With r2SCAN, we obtain for ZrIrBi [F-43m] a zirconium phonon band centre of 178 1/cm, an iridium phonon band centre of 123 1/cm and a bismuth phonon band centre of 115 1/cm. Calculations on mobile electrons in C14H28N2O12Zn [P-1] with r²SCAN with spin–orbit coupling (remark: The electrons are so heavy that they may hop rather than move in bands, which the calculation assumes) yield a thermoelectric power at 600 K and a carrier density of 1e+18 cm⁻³ of -707 μV K⁻¹, a thermoelectric power at 600 K and a carrier density of 1e+19 cm⁻³ of -508 μV K⁻¹, a thermoelectric power at 600 K and a carrier density of 1e+20 cm⁻³ of -308 μV K⁻¹ and a thermoelectric power at 600 K and a carrier density of 1e+21 cm⁻³ of -90 μV K⁻¹. With r²SCAN+rVV10, we obtain for SrBi2Te4 [R-3m] (remark: without LO-TO splitting) a highest Γ-point phonon frequency of 149 1/cm. With HSE06 with spin–orbit coupling, we obtain for valence-band holes in CuSi2P3 [Cc] a maximum PF/τ at 300 K of 15 ×10¹⁰ W/(m K² s), a maximum PF/τ at 600 K of 30 ×10¹⁰ W/(m K² s) and a maximum PF/τ at 900 K of 43 ×10¹⁰ W/(m K² s). Calculations on holes in Ba3In2O5Te [P4/mmm] with HSE06 with spin–orbit coupling yield a thermoelectric power at 600 K and a carrier density of 1e+18 cm⁻³ of 170 μV K⁻¹, a thermoelectric power at 600 K and a carrier density of 1e+19 cm⁻³ of 369 μV K⁻¹, a thermoelectric power at 600 K and a carrier density of 1e+20 cm⁻³ of 194 μV K⁻¹ and a thermoelectric power at 600 K and a carrier density of 1e+21 cm⁻³ of 105 μV K⁻¹. Calculations on MoAl5 [P6_322] with r²SCAN with spin–orbit coupling (remark: The undoped crystal's own electrons and holes change the coefficient by 10 μV/K or more up to 10²¹ per cm³ at 300 K, up to 10²¹ at 600 K and up to 10²¹ at 900 K, and the second set's often at heavier doping and lower temperature too. Those values, of which some even have their sign reversed, hang on the overlap, and on giving electrons and holes the same relaxation time. HSE06 gives these bands no gap) yield an intrinsic conductivity per unit relaxation time (σ/τ) at T = 300 K of 290 ×10¹⁸ per Ω m s, an intrinsic conductivity per unit relaxation time (σ/τ) at T = 600 K of 290 ×10¹⁸ per Ω m s and an intrinsic conductivity per unit relaxation time (σ/τ) at T = 900 K of 290 ×10¹⁸ per Ω m s. Calculations on valence-band holes in lead(II) zirconate [Imma] with HSE06 with spin–orbit coupling yield a maximum PF/τ at 300 K of 8.6 ×10¹⁰ W/(m K² s), a maximum PF/τ at 600 K of 26 ×10¹⁰ W/(m K² s) and a maximum PF/τ at 900 K of 40 ×10¹⁰ W/(m K² s). With r2SCAN, we obtain for WRh3 [P6_3/mmc] a plasma frequency of 4.5 eV, a root-mean-square Fermi velocity of 0.38 ×10⁶ m/s, a D(E_F) including both spins of 0.78 per eV per atom, a total e–ph coupling constant of 0.41, an electron–phonon transport coupling constant λ_tr of 0.40 and an energy below which phonons contribute 50% of the transport coupling constant λ_tr of 21 meV. Calculations on valence-band holes in Ca4MgSe5 [R-3m] with HSE06 with spin–orbit coupling yield a thermoelectric power at 300 K and a carrier density of 1e+18 cm⁻³ of 460 μV K⁻¹, a thermoelectric power at 300 K and a carrier density of 1e+19 cm⁻³ of 271 μV K⁻¹, a thermoelectric power at 300 K and a carrier density of 1e+20 cm⁻³ of 116 μV K⁻¹ and a thermoelectric power at 300 K and a carrier density of 1e+21 cm⁻³ of 33 μV K⁻¹. With HSE06, we obtain for wurtzite GaSb [P63mc] a clamped-ion dielectric permittivity ε(∞) of 12.9, a RI of 3.59, an optical birefringence of 0.094, a R (below E_g) of 0.318 and a clamped-ion polarisability of 10.8 Å³ per formula unit. Measurements on GaSb (F-43m) find an electronic permittivity of 14.44 (300 K, reflectance and oscillator fit) and a refractive index of 3.9. With r2SCAN, we obtain for Ho2Te4O11 [C2/c] (at 300 K) a phonon frequency at which cumulative κ_lat reaches 50% of the total of 41 1/cm and a phonon frequency at which cumulative κ_lat reaches 90% of the total of 138 1/cm. Calculations on cobalt(II) orthoborate kotoite (T = 300 K) with r²SCAN+U yield a 50% thermal conductivity accumulation frequency at 100 nm grain size of 95 1/cm and a 90% thermal conductivity accumulation frequency at 100 nm grain size of 241 1/cm. With HSE06 with spin–orbit coupling, we obtain for mobile electrons in Cu3TaSe3S [R3m] a thermoelectric power at 900 K and a carrier density of 1e+18 cm⁻³ of -742 μV K⁻¹, a thermoelectric power at 900 K and a carrier density of 1e+19 cm⁻³ of -544 μV K⁻¹, a thermoelectric power at 900 K and a carrier density of 1e+20 cm⁻³ of -345 μV K⁻¹ and a thermoelectric power at 900 K and a carrier density of 1e+21 cm⁻³ of -149 μV K⁻¹. Calculations on CsNdTe2 [R-3m] with HSE06 yield an intrinsic Seebeck coefficient at 900 K of -204 μV K⁻¹. Calculations on Hf2N2S [Immm] (at 300 K) with r2SCAN yield a phonon frequency at which cumulative κ_lat reaches 50% of the total of 61 1/cm and a phonon frequency at which cumulative κ_lat reaches 90% of the total of 267 1/cm. With r2SCAN, we obtain for silver fluorosulfonate [P2_1] a clamped-ion dielectric permittivity ε(∞) of 2.64, an ionic part of the relative permittivity of 3.32, a RI of 1.62, an optical birefringence of 0.076, a R (below E_g) of 0.056 and a clamped-ion polarisability of 7.04 Å³ per formula unit. Calculations on Cu3PSe2S2 [Pmn2_1] with r2SCAN yield a maximum thickness-shear electromechanical coupling coefficient k² of 0.2 %, a maximum clamped-film piezoelectric constant e_31,f of 0.14 C m⁻² and a maximum energy harvesting figure of merit of 0.18 GPa. With r2SCAN, we obtain for stannite Cu2HgGeS4 an orientationally averaged static dielectric constant ε(0) of 15.4, a mean polar phonon frequency of 22 meV and an average phonon energy of 24 meV. Calculations on KMn2O(HPO4)(PO4) [P2_1/m] with r²SCAN+U (remark: without LO-TO splitting) yield a highest Γ-point phonon frequency of 3572 1/cm. Calculations on valence-band holes in caesium iodide [Fm-3m] with r²SCAN with spin–orbit coupling yield a maximum PF/τ at 300 K of 22 ×10¹⁰ W/(m K² s), a maximum PF/τ at 600 K of 37 ×10¹⁰ W/(m K² s) and a maximum PF/τ at 900 K of 39 ×10¹⁰ W/(m K² s). Calculations on mobile electrons in gamma-phosphorus(V) nitride with r²SCAN with spin–orbit coupling yield a thermoelectric power at 900 K and a carrier density of 1e+18 cm⁻³ of -717 μV K⁻¹, a thermoelectric power at 900 K and a carrier density of 1e+19 cm⁻³ of -519 μV K⁻¹, a thermoelectric power at 900 K and a carrier density of 1e+20 cm⁻³ of -321 μV K⁻¹ and a thermoelectric power at 900 K and a carrier density of 1e+21 cm⁻³ of -134 μV K⁻¹. With HSE06, we obtain for the Se 3d5/2 XPS peak of chalcopyrite CuBSe2 a core-level-to-VBM binding energy difference of 54.04 eV. Calculations on LiYF4 [I41/a] with r2SCAN yield a r.m.s. amplitude of thermal vibration of Li along the c-axis at T = 298 K of 0.127 Å, an rms displacement of Li perpendicular to c at 298 K of 0.105 Å, a r.m.s. amplitude of thermal vibration of Y along the c-axis at T = 298 K of 0.069 Å, an rms displacement of Y perpendicular to c at 298 K of 0.080 Å, a r.m.s. amplitude of thermal vibration of F along the c-axis at T = 298 K of 0.102 Å and an rms displacement of F perpendicular to c at 298 K of 0.107 Å. Calculations on SrAlGeF [P4/nmm] with r2SCAN yield a r.m.s. amplitude of thermal vibration of F along the c-axis at T = 298 K of 0.111 Å and an rms displacement of F perpendicular to c at 298 K of 0.100 Å.